Simulation summary

[GGA-PBEsol] TiPdSi2 in P21/m, (001) facet, 13.7 Å film: average nearest-neighbour interatomic distance = 2.424 Å, separation of the film's two opposite outermost atomic planes = 12.75 Å, closest atom–atom distance = 2.326 Å